Crystal & Symmetry & System & Theory & Remark & Result & experiment \\
\hline
greenockite (CdS) & - & Mg_Cd center, 1 in every 18 substituted & DFT-PBE & doubtful: it includes the strain energy of another functional's geometry & energy of substitution -1.57 eV & - \\
Hg3Zn3Se5Te & P3m1 & Bi_Se center (site 5 of 5), dopant: Bi, 20% & DFT-PBEsol & - & calculated energy separation between the highest filled and lowest empty states 0.000 eV & - \\
CoNiGeSi & P21 & (001) surface, 4.6 Å film & DFT-PBE & - & electron work function 4.52 eV & - \\
LaBr2Cl & Pm & - & r2SCAN+D3(BJ)-ATM & - & ⟨ε∞⟩ 3.997; orientationally averaged refractive index in the long-wavelength limit 1.999 & - \\
ω-Ti & - & substitutional vanadium (11-fold site), 1 in every 36 substituted & DFT (LDA) & - & energy of substitution 0.35 eV & - \\
(110)-oriented ordered Sc0.5In0.5N surface & P4/mmm & 9.0-Å-thick slab & DFT-HSE06 & - & CBM depth below vacuum 3.12 eV & - \\
CaMg2Bi2 & P-3m1 & In_Mg center, 1 in every 12 substituted & PET-OMat-S (machine-learned potential) & - & energy of substitution 0.94 eV & - \\
(100)-oriented MnP-type NiSi surface & - & 5.1-Å-thick slab & DFT (LDA) & - & electron work function 4.96 eV & NiSi (Pnma): work function = 4.7 eV \\
(100)-oriented Fe2CoNi surface & I-4m2 & 3.5-Å-thick slab & MEAM (force field) & - & surface energy γ 2.19 J/m² & - \\
Sc4YN5 & C2/m & neutral Vac_Y center, 50 atoms per supercell, pure elements as reference & optB88-vdW & doubtful: it includes the strain energy of another functional's geometry & ΔEf 8.50 eV & - \\
(001)-oriented rock-salt TiN surface & - & 16.8-Å-thick slab & DFT-PBEsol & - & electron work function 2.99 eV & TiN (Fm-3m): work function = 3.74 eV \\
Ba2SrSi6 & C2/m & - & DFT-PBEsol & - & cell parameter a 20.80 Å; length of lattice vector b 4.017 Å; lattice constant c 5.156 Å; ρ_calc 4.092 g/cm3; average nearest-neighbor distance ⟨dNN⟩ 2.669 Å; lattice parameter β (conventional cell) 90.21 ° & - \\